Calculated properties

crystal, symmetry, functional, density of states within about 0.2 eV of the Fermi level [states/eV per atom]
TeP2, P63/mmc, SCAN, 0.526